{"compound": "Cs1 Na1 Se1", "space_group": "P-6m2", "method": "PET-OMAD-S (machine-learned potential)", "shear modulus (VRH average) [GPa]": 10.34, "E_VRH [GPa]": 26.01, "C11 [GPa]": 43.40, "C12 [GPa]": 25.38, "C13 [GPa]": -2.44, "C33 [GPa]": 39.83}
{"compound": "Ag1 Cu1 Zn2", "space_group": "Pmmn", "method": "PET-OMat-S (machine-learned potential)", "shear modulus (VRH average) [GPa]": 18.52, "E_VRH [GPa]": 52.22, "maximum phonon frequency at Γ (simulation cell) [cm-1]": 201.3, "VRH Poisson's ratio": 0.410, "longitudinal sound speed in the polycrystalline material [km/s]": 3.764, "transverse elastic wave velocity in the polycrystal [km/s]": 1.468}
{"compound": "Au1 Cu1 Ti1 Zn1", "space_group": "F-43m", "method": "PET-OMat-S (machine-learned potential)", "shear modulus (VRH average) [GPa]": 27.71, "E_VRH [GPa]": 77.59, "C11 [GPa]": 135.8, "C12 [GPa]": 126.2, "C44 [GPa]": 70.96, "VRH Poisson's ratio": 0.400}
{"compound": "Ba1 Li3", "space_group": "Pmmm", "method": "PET-OMat-S (machine-learned potential)", "shear modulus (VRH average) [GPa]": 6.92, "E_VRH [GPa]": 17.07, "VRH Poisson's ratio": 0.233, "longitudinal sound speed in the polycrystalline material [km/s]": 3.058, "transverse elastic wave velocity in the polycrystal [km/s]": 1.805, "elastic Debye temperature θ_D [K]": 189.8}
{"compound": "Ca2ScWO6", "space_group": "C2/m", "method": "SevenNet-l3i5 (machine-learned potential)", "shear modulus (VRH average) [GPa]": 61.51, "E_VRH [GPa]": 161.5, "VRH Poisson's ratio": 0.313, "longitudinal sound speed in the polycrystalline material [km/s]": 6.519, "transverse elastic wave velocity in the polycrystal [km/s]": 3.404, "elastic Debye temperature θ_D [K]": 486.4}
{"compound": "RbKNaRhH6", "space_group": "P3m1", "method": "MACE-MPA-0 (machine-learned potential)", "shear modulus (VRH average) [GPa]": 8.41, "E_VRH [GPa]": 21.58, "maximum phonon frequency at Γ (simulation cell) [cm-1]": 1784, "alloy formation enthalpy from the P-3m1 parent compounds K2NaRhH6 and Rb2NaRhH6 [meV atom⁻¹]": 1.322, "VRH Poisson's ratio": 0.283, "longitudinal sound speed in the polycrystalline material [km/s]": 3.330}
{"compound": "Al1 In1 N5 Sc3", "space_group": "R3m", "method": "PET-OMAD-S (machine-learned potential)", "shear modulus (VRH average) [GPa]": 121.2, "E_VRH [GPa]": 302.4, "C11 [GPa]": 385.8, "C12 [GPa]": 116.2, "C13 [GPa]": 98.66, "C33 [GPa]": 402.2}
{"compound": "Po1 Se8 Te3", "space_group": "P2/m", "method": "PET-MAD-S 1.6+D3(BJ) (machine-learned potential)", "shear modulus (VRH average) [GPa]": 16.04, "E_VRH [GPa]": 40.80, "maximum phonon frequency at Γ (simulation cell) [cm-1]": 239.0, "alloy formation enthalpy from the R-3m parent compounds TeSe2 and PoSe2 [meV atom⁻¹]": 0.284, "VRH Poisson's ratio": 0.272}
{"compound": "Mo1 Ni2 V5", "space_group": "P-4m2", "method": "PET-OMat-S (machine-learned potential)", "shear modulus (VRH average) [GPa]": 92.57, "E_VRH [GPa]": 240.0, "maximum phonon frequency at Γ (simulation cell) [cm-1]": 348.4, "alloy formation enthalpy from the Pm-3n parent compounds V3Ni and Mo3Ni [meV atom⁻¹]": -10.01, "VRH Poisson's ratio": 0.296, "longitudinal sound speed in the polycrystalline material [km/s]": 6.540}
{"compound": "Al2 In1 N1 P2", "space_group": "Imm2", "method": "PET-OMat-S (machine-learned potential)", "shear modulus (VRH average) [GPa]": 49.20, "E_VRH [GPa]": 125.1, "VRH Poisson's ratio": 0.272, "hardness (Vickers, empirical estimate) [GPa]": 7.429, "longitudinal sound speed in the polycrystalline material [km/s]": 6.575, "transverse elastic wave velocity in the polycrystal [km/s]": 3.683}
{"compound": "Al2 Fe5", "space_group": "R-3m", "method": "EAM (force field)", "shear modulus (VRH average) [GPa]": 70.05, "E_VRH [GPa]": 180.6, "C11 [GPa]": 244.0, "C12 [GPa]": 98.16, "C13 [GPa]": 82.51, "C33 [GPa]": 267.7}
{"compound": "Bi1 S1 Sb1 Se2", "space_group": "P3m1", "method": "PET-OMAD-S+D3(BJ) (machine-learned potential)", "shear modulus (VRH average) [GPa]": 18.37, "E_VRH [GPa]": 48.54, "C11 [GPa]": 72.78, "C12 [GPa]": 34.20, "C13 [GPa]": 33.16, "C33 [GPa]": 62.34}
{"compound": "Al6 Cu2 Pt1 Rh3", "space_group": "I4mm", "method": "PET-OMAD-S (machine-learned potential)", "shear modulus (VRH average) [GPa]": 61.23, "E_VRH [GPa]": 163.3, "maximum phonon frequency at Γ (simulation cell) [cm-1]": 350.7, "VRH Poisson's ratio": 0.333, "longitudinal sound speed in the polycrystalline material [km/s]": 5.432, "transverse elastic wave velocity in the polycrystal [km/s]": 2.716}
{"compound": "Ag1 Cu1 Hf2", "space_group": "P4/mmm", "method": "PET-OMAD-S (machine-learned potential)", "shear modulus (VRH average) [GPa]": 30.03, "E_VRH [GPa]": 83.01, "C11 [GPa]": 128.6, "C12 [GPa]": 102.5, "C13 [GPa]": 115.2, "C33 [GPa]": 152.0}
{"compound": "Pt3 S6 Se2", "space_group": "P1", "method": "MACE-MPA-0 (machine-learned potential)", "shear modulus (VRH average) [GPa]": 38.76, "E_VRH [GPa]": 97.54, "maximum phonon frequency at Γ (simulation cell) [cm-1]": 442.6, "VRH Poisson's ratio": 0.258, "longitudinal sound speed in the polycrystalline material [km/s]": 3.980, "transverse elastic wave velocity in the polycrystal [km/s]": 2.272}
{"compound": "Al2 Fe1 Y1", "space_group": "Cmcm", "method": "PET-OMat-S (machine-learned potential)", "shear modulus (VRH average) [GPa]": 38.27, "E_VRH [GPa]": 99.53, "VRH Poisson's ratio": 0.300, "longitudinal sound speed in the polycrystalline material [km/s]": 5.384, "transverse elastic wave velocity in the polycrystal [km/s]": 2.877, "elastic Debye temperature θ_D [K]": 366.2}
{"compound": "Ac1 Cs1 F4", "space_group": "P4/mmm", "method": "SevenNet-l3i5 (machine-learned potential)", "shear modulus (VRH average) [GPa]": 21.77, "E_VRH [GPa]": 56.23, "C11 [GPa]": 108.1, "C12 [GPa]": 16.99, "C13 [GPa]": 23.32, "C33 [GPa]": 68.34}
{"compound": "Al6 As1 P3 Sb2", "space_group": "P3m1", "method": "PBEsol", "shear modulus (VRH average) [GPa]": 37.42, "E_VRH [GPa]": 95.28, "C11 [GPa]": 126.2, "C12 [GPa]": 43.92, "C13 [GPa]": 37.50}
{"compound": "Mo3 Ni1", "space_group": "Pm-3n", "method": "EAM (force field)", "shear modulus (VRH average) [GPa]": 94.09, "E_VRH [GPa]": 243.8, "C11 [GPa]": 384.3, "C12 [GPa]": 105.7, "C44 [GPa]": 72.01, "VRH Poisson's ratio": 0.295}
{"compound": "Fe1 Zn2", "space_group": "Cmcm", "method": "SevenNet-0 (machine-learned potential)", "remark": "doubtful: it relaxed to a cell whose proportions differ from the given one's by over 8%", "shear modulus (VRH average) [GPa]": 28.59, "E_VRH [GPa]": 78.57, "VRH Poisson's ratio": 0.374, "longitudinal sound speed in the polycrystalline material [km/s]": 4.329, "transverse elastic wave velocity in the polycrystal [km/s]": 1.941, "elastic Debye temperature θ_D [K]": 273.0}
{"compound": "Cd1 Mg1 Te6 Zn4", "space_group": "P3m1", "method": "PET-OMAD-S (machine-learned potential)", "shear modulus (VRH average) [GPa]": 18.49, "E_VRH [GPa]": 48.65, "C11 [GPa]": 68.90, "C12 [GPa]": 33.83, "C13 [GPa]": 25.87, "C33 [GPa]": 87.46}
{"compound": "S5 Se3 Ti2 Zr2", "space_group": "Cm", "method": "rVV10", "shear modulus (VRH average) [GPa]": 22.90, "E_VRH [GPa]": 56.84, "VRH Poisson's ratio": 0.241}
{"compound": "As1 In4 P2 Sb1", "space_group": "P3m1", "method": "PBEsol", "shear modulus (VRH average) [GPa]": 24.38, "E_VRH [GPa]": 63.80, "C11 [GPa]": 89.08, "C12 [GPa]": 43.49, "C13 [GPa]": 31.60, "C33 [GPa]": 108.5}
{"compound": "Al8 Au3 Ni1", "space_group": "Pm-3m", "method": "PET-OMat-S (machine-learned potential)", "shear modulus (VRH average) [GPa]": 27.94, "E_VRH [GPa]": 77.29, "C11 [GPa]": 132.3, "C12 [GPa]": 99.21, "C44 [GPa]": 39.71, "VRH Poisson's ratio": 0.383}
{"compound": "Al5 As3 Ga2 P4", "space_group": "R3m", "method": "PET-OMat-S (machine-learned potential)", "shear modulus (VRH average) [GPa]": 43.29, "E_VRH [GPa]": 108.4, "C11 [GPa]": 138.4, "C12 [GPa]": 44.84, "C13 [GPa]": 35.29, "C33 [GPa]": 148.8}
{"compound": "Al5 V2 Zn1", "space_group": "Cmmm", "method": "MACE-MPA-0 (machine-learned potential)", "shear modulus (VRH average) [GPa]": 70.47, "E_VRH [GPa]": 176.1, "maximum phonon frequency at Γ (simulation cell) [cm-1]": 338.0, "VRH Poisson's ratio": 0.250, "longitudinal sound speed in the polycrystalline material [km/s]": 6.925, "transverse elastic wave velocity in the polycrystal [km/s]": 4.000}
{"compound": "TaNb3Mo4", "space_group": "Pmmm", "method": "PBEsol", "shear modulus (VRH average) [GPa]": 88.69, "E_VRH [GPa]": 236.5, "VRH Poisson's ratio": 0.334, "longitudinal sound speed in the polycrystalline material [km/s]": 5.750, "transverse elastic wave velocity in the polycrystal [km/s]": 2.874, "elastic Debye temperature θ_D [K]": 378.5}
{"compound": "Cd1 Hg2 S1 Se1 Te1", "space_group": "P21", "method": "PBEsol", "shear modulus (VRH average) [GPa]": 14.28, "E_VRH [GPa]": 39.11, "maximum phonon frequency at Γ (simulation cell) [cm-1]": 264.8, "alloy formation enthalpy from the Cmc21 parent compounds CdHg2S2Se and CdHg2Te2Se [meV atom⁻¹]": 5.605, "VRH Poisson's ratio": 0.370, "longitudinal sound speed in the polycrystalline material [km/s]": 3.109}
{"compound": "Sr2ZnSbBi", "space_group": "Cmc21", "method": "PET-OMat-S (machine-learned potential)", "shear modulus (VRH average) [GPa]": 17.15, "E_VRH [GPa]": 43.18, "maximum phonon frequency at Γ (simulation cell) [cm-1]": 150.4, "VRH Poisson's ratio": 0.259, "longitudinal sound speed in the polycrystalline material [km/s]": 3.059, "transverse elastic wave velocity in the polycrystal [km/s]": 1.745}
{"compound": "LaSeF (lanthanum fluoroselenide)", "space_group": "P-6m2", "method": "PET-OMAD-S (machine-learned potential)", "shear modulus (VRH average) [GPa]": 31.54, "E_VRH [GPa]": 81.14, "C11 [GPa]": 90.11, "C12 [GPa]": 50.88, "C13 [GPa]": 37.73, "C33 [GPa]": 141.8}
{"compound": "ScInN2", "space_group": "Cmmm", "method": "PET-OMAD-S (machine-learned potential)", "shear modulus (VRH average) [GPa]": 111.8, "E_VRH [GPa]": 278.1, "VRH Poisson's ratio": 0.244, "longitudinal sound speed in the polycrystalline material [km/s]": 7.099, "transverse elastic wave velocity in the polycrystal [km/s]": 4.131, "elastic Debye temperature θ_D [K]": 597.6}
{"compound": "Ca2 Si1 Te4", "space_group": "I-42m", "method": "GAM", "remark": "doubtful: the cell is unstable against strain in DFT", "shear modulus (VRH average) [GPa]": 3.04, "E_VRH [GPa]": 8.55, "C11 [GPa]": 24.80, "C12 [GPa]": 13.35, "C13 [GPa]": 12.99, "C33 [GPa]": 14.94}